Calculated properties

an O vacancy with added H near the interface of amorphous Al2O3 on β-Ga2O3(-201) (0.7 Å into the amorphous Al2O3 from interface 2) was studied in HSE06 (remark: one site in one model; not checked against measurements), where its binding energy (positive if bound) relative to interstitial H 4.3 Å into the β-Ga2O3 (Fermi level at the CBM of β-Ga2O3) equals 1.79 eV.